First-principles data

At the HSE06-D3(BJ)//r2SCAN+rVV10 level, the reaction Ga(CH3)3(g) + NH2* → NH(Ga(CH3)2)* + CH4(g) (exchange with a surface group; the two bonds swap partners) at a surface Ga atom on otherwise H-covered GaN(0001) (H on three top atoms in four, a neighbouring Ga bears H, 1.05 nm² cell) (remark: not checked against measurements; other bonds change too; the surface rearranged as it relaxed) shows an activation barrier relative to the start of the reaction pathway of 2.30 eV, a transition-state energy relative to the separated reactants of 0.19 eV and a reverse activation energy from the adsorbed products of 1.39 eV. At the r2SCAN+rVV10 level, the reaction Si-H* + MoO2Cl2 → Si-(MoO2Cl2·H)* on H-terminated 4H-SiC(0001) (one H per surface Si atom) (0.98 nm² cell) (remark: this method missed its lab check on barriers; on the hexagonally stacked one of this polytype's two terraces) shows a ΔE‡ (from the adsorbed state) of 1.11 eV and a transition-state energy relative to the separated reactants of 0.81 eV. According to RPBE//r2SCAN+rVV10, the reaction SiHCl3(g) → SiHCl2* + Cl* (dissociative adsorption) at two bonded surface atoms (bare Ge and bare Ge) on hydrogen-passivated germanium (110) surface outside the reaction site (1.36 nm² cell) (remark: r2SCAN+rVV10 missed its lab check on barriers) has a transition-state energy relative to the adsorbed state of 0.70 eV, a transition-state energy relative to the separated reactants of 0.94 eV, a barrier for the reverse reaction of 1.32 eV and an overall activation energy, largest rise from any state to a later one of 0.94 eV. At the HSE06-D3(BJ)//r2SCAN+rVV10 with a ωB97M-V cluster correction level, the reaction SiH3CH3(g) → SiH2CH3* + H* (dissociative adsorption) at the two atoms of one dimer (bare Si and bare Si) on hydrogen-passivated (2×1) reconstruction of the silicon (001) surface, outside the reaction site (2.36 nm² cell) (remark: r2SCAN+rVV10 missed its lab check on barriers) shows a transition-state energy relative to the adsorbed state of 0.33 eV, a transition-state energy relative to the separated reactants of -0.20 eV and a barrier for the reverse reaction of 2.26 eV. According to optB88-vdW//r2SCAN+rVV10, the reaction MoO2Br2 → MoO2Br* + Br* on Co (0001), bare (0.84 nm² cell) (remark: r2SCAN+rVV10 missed its lab check on barriers; the adsorbed molecule has a nearly broken bond) has a ΔE‡ (from the adsorbed state) of -0.14 eV. At the r2SCAN+rVV10 level, the etch step (*O)SiF3 + H2O(g) → *OH + SiF3(OH)(g) (H2O breaking the last Si-O back bond; once the site has reacted with 1 HF) on amorphous SiO2 with 4.1 OH per nm² (at a site where one Si atom starts bonded to F at 1.56, F at 1.57, F at 1.57, O at 1.59 Å, 1.45 nm² cell) (remark: this method missed its lab check on barriers; a higher saddle may lie on the way; one patch of a glass that a learned potential made; one site of one small amorphous model; the surface is metastable, as it has a lower form) shows a ΔE‡ relative to the adsorbed state of 1.19 eV, a transition-state energy relative to the separated reactants of 0.38 eV and a reverse activation energy from the adsorbed products of 1.01 eV. At the HSE06-D3(BJ)//r2SCAN+rVV10 level, the etch step *AlF + *NH + HF(g) + H2O(g) → *AlF-F + *NH-H + H2O(g) (HF splitting its H-F bond over AlF and NH, with H2O as the proton's relay) on AlN(10-10) with each surface Al terminated by one F and each surface N by one H (0.93 nm² cell) (remark: not checked against measurements) shows an intrinsic activation barrier (referenced to the adsorbed reactants) of 1.67 eV, a transition-state energy relative to the separated reactants of 0.55 eV, a reverse activation energy from an intermediate of 0.25 eV and an effective barrier (largest energy rise from an earlier to a later state along the pathway, including desorption) of 2.13 eV. According to r2SCAN+rVV10, the reaction HexSH → C6H13* + S* + H* (in which further bonds part too; HexSH = hexanethiol) on Mo (110), bare (1.12 nm² cell) (remark: this method missed its lab check on barriers; crowded by its periodic images) has a ΔE‡ (from the adsorbed state) of 0.74 eV and a transition-state energy relative to the separated reactants of -1.52 eV. At the rev-vdW-DF2//r2SCAN+rVV10 level, the reaction C6H6 → C6H5* + H* (by C-H scission, with the H going to the surface's N) on clean TiN(100) (1.16 nm² cell) (remark: r2SCAN+rVV10 missed its lab check on barriers; its electronic state is in doubt) shows a ΔE‡ (from the adsorbed state) of 1.54 eV and a transition-state energy relative to the separated reactants of 0.90 eV. At the HSE06-D3(BJ)//r2SCAN+rVV10 with a ωB97M-V cluster correction level, the etch step (*Ge)2(*GeH)Si(OH) + HBr(g) → (*Ge)2(*GeH)SiBr + H2O(g) (HBr replacing OH) on Si0.5Ge0.5(100), with OH on each dimer's Si and H on its Ge, on alternate sides of the row (at the Si that starts bonded to O at 1.66, Ge at 2.39, Ge at 2.39 and Ge at 2.46 Å, whose 1.66 Å bond breaks, 1.22 nm² cell) (remark: r2SCAN+rVV10 missed its lab check on barriers; one random arrangement of the alloy) shows an intrinsic activation barrier (referenced to the adsorbed reactants) of 0.63 eV, a transition-state energy relative to the separated reactants of 0.24 eV and a reverse activation energy relative to the adsorbed products of 0.96 eV. According to rev-vdW-DF2//r2SCAN+rVV10, the reaction MoO2Cl* → MoO2* + Cl* (further dissociation; following MoO2Cl2 → MoO2Cl* + Cl*; the grafted Mo is bonded to three Pt of the surface) on bare Pt(111) facet (1.07 nm² cell) (remark: not checked against measurements; its electronic state is in doubt) has an activation barrier of 0.66 eV and a barrier for the reverse reaction of 0.11 eV. At the HSE06-D3(BJ)//r2SCAN+rVV10 level, the reaction O-H* + Hf(MeCp)2Me2 → O-Hf(MeCp)2Me* + CH4 (Hf(MeCp)2Me2 = dimethylbis(methylcyclopentadienyl)hafnium) on a-TiO2 slab with 4.1 surface OH per nm² (1.46 nm² cell) (remark: r2SCAN+rVV10 missed its lab check on barriers; one patch of a glass that a learned potential made) shows a ΔE‡ (from the adsorbed state) of 0.39 eV and a transition-state energy relative to the separated reactants of -1.13 eV. According to ωB97M-V//r2SCAN+rVV10, the reaction O-H* + MoO2Cl2 → O-MoO2Cl* + HCl (first ligand exchange) on hydroxylated MgO(111) with 13.1 bridging OH groups nm⁻² (0.91 nm² cell) (remark: r2SCAN+rVV10 missed its lab check on barriers) has a transition-state energy relative to the adsorbed state of 0.37 eV, a transition-state energy relative to the separated reactants of -0.82 eV, a reverse activation energy from an intermediate of 0.77 eV and an overall reaction barrier, maximum energy rise from any state to a subsequent state, including product desorption of 0.40 eV. According to rev-vdW-DF2//r2SCAN+rVV10, the reaction Ru(tmm)(CO)3 → Ru(tmm)(CO)2* + CO (Ru(tmm)(CO)3 = tricarbonyl(trimethylenemethane)ruthenium) on a-Ta2O5 slab with 4.7 surface OH per nm² (1.27 nm² cell) (remark: r2SCAN+rVV10 missed its lab check on barriers; one patch of a glass that a learned potential made; the slab has a lower form) has a ΔE‡ (from the adsorbed state) of 1.63 eV and a transition-state energy relative to the separated reactants of 0.89 eV. At the rev-vdW-DF2//r2SCAN+rVV10 level, the etch step CH3F(g) → CH3 (on 1 O) + F (on 1 Zr) (CH3F breaking its C-F bond) on uncovered monoclinic ZrO2 (-111) (1.33 nm² cell) (remark: not checked against measurements) shows a ΔE‡ relative to the adsorbed state of 1.41 eV, a transition-state energy relative to the separated reactants of 0.81 eV and a reverse activation barrier, E_a,rev of 2.56 eV. According to ωB97M-V//r2SCAN+rVV10, the reaction C3H9OSi* + H* → C3H10OSi at a full inhibitor layer of chlorotrimethylsilane (bound by SiMe3Cl + H* → SiC3H9* + HCl; 2.5 per nm²) on a-HfO2 slab with 6.7 surface OH per nm² (1.19 nm² cell) (remark: r2SCAN+rVV10 missed its lab check on layers' densities and losses; one patch of a glass that a learned potential made) has an activation energy of 0.88 eV, an E_rxn, adsorbed final state of 0.82 eV, a reaction energy including product desorption of 2.36 eV and a product desorption energy of 1.54 eV. At the HSE06-D3(BJ)//r2SCAN+rVV10 level, the reaction MoOCl4 → MoOCl3* + Cl* on bare amorphous Al2O3 (1.11 nm² cell) (remark: r2SCAN+rVV10 missed its lab check on barriers; one patch of a glass that a learned potential made; the adsorbed molecule has a nearly broken bond) shows a ΔE‡ (from the adsorbed state) of 1.17 eV. At the optB88-vdW//r2SCAN+rVV10 level, the reaction BuNH2 → C4H11N* (in which the surface's N-Si bond parts; BuNH2 = butylamine) on amorphous Si3N4, surface groups: 4.3 NH2/nm² + 4.3 NH/nm² (1.16 nm² cell) (remark: r2SCAN+rVV10 missed its lab check on barriers; its edge-sharing tetrahedra may be unusually reactive; one patch of a glass that a learned potential made; the slab has a lower form) shows a ΔE‡ (from the adsorbed state) of 1.00 eV and a transition-state energy relative to the separated reactants of 0.05 eV. At the r2SCAN+rVV10 level, the reaction P (second layer) + Si (top layer) → P (top layer) + Si (second layer) (direct exchange between the top two layers; the two bonded atoms swap places directly, with no adatom or vacancy to help) on clean strained-Si (001) surface (2×1, −3.0% in-plane strain) (2.22 nm² cell) (remark: not checked against measurements) shows an activation barrier of 1.28 eV and a barrier for the reverse reaction of 1.96 eV. According to HSE06-D3(BJ)//r2SCAN+rVV10, the etch step *OH + *OH → *O + H2O(g) (H2O forming from OH and a neighbouring OH; once the site has reacted with 2 HBr) on bare tetragonal SrTiO3(001), TiO2-ended (1.21 nm² cell) (remark: not checked against measurements; the initial surface may have a lower form) has an activation barrier of 0.97 eV and a reverse activation energy from the adsorbed products of 0.14 eV. At the rev-vdW-DF2//r2SCAN+rVV10 level, the reaction O-H* + O-Sn(NMe2)3* → (O)2Sn(NMe2)2* + HNMe2 (later ligand exchange; following O-H* + Sn(NMe2)4 → O-Sn(NMe2)3* + HNMe2; the grafted Sn is bonded to one O and one OH of the surface) on hydroxylated rutile SnO2(110), with 4.7 terminal OH and 4.7 bridging OH per nm² (1.29 nm² cell) (remark: r2SCAN+rVV10 missed its lab check on barriers; a lower path may exist; sensitive to the slab's thickness) shows an activation barrier of 0.33 eV. At the HSE06-D3(BJ)//r2SCAN+rVV10 level, the reaction In(CH3)3(g) → In(CH3)2* + CH3* (dissociative adsorption) at the two atoms of one dimer (bare As and bare As) on clean GaAs(001)-β2(2×4) (the dimer is a top one, 2.55 nm² cell) (remark: r2SCAN+rVV10 missed its lab check on barriers) shows a transition-state energy relative to the adsorbed state of 1.25 eV, a transition-state energy relative to the separated reactants of 0.39 eV, a barrier for the reverse reaction of 2.13 eV and an overall activation energy, largest rise from any state to a later one of 1.25 eV. According to PBE0-D3(BJ) on r2SCAN+rVV10 geometries, the reaction Si-N + NH3 → Si-NH2 + H-N of one molecule with one Si-N bond in amorphous SiOCN containing 11 atomic percent hydrogen (modeled as Si40O40N18C10H14) (at one 1.77 Å bond picked as typical, with the attacked Si bonded to 1 O, 2 N and 1 C, and the leaving N to 3 Si at angles of 107° and 122° to the bond) (remark: barely checked against measurements; the glass is a bond-switching model; other bonds change too; probably about 0.2 eV too low, to judge by coupled cluster on molecules; includes the molecule's move from another atom, where it may react more easily; leaves out any barrier to the bond's final parting) has an activation energy E_a from the lowest-energy pre-reaction state at the bond of 1.97 eV. According to ωB97M-V//r2SCAN+rVV10, the reaction InCH3(g) + H* → InH(CH3)* (insertion in a surface bond) at a surface P atom on H:In0.5Ga0.5P(001)-2×2 (one H on each dimer, 1.28 nm² cell) (remark: not checked against measurements; one random arrangement of the alloy) has a transition-state energy relative to the adsorbed state of 1.10 eV, a transition-state energy relative to the separated reactants of 0.38 eV and a barrier for the reverse reaction of 1.55 eV.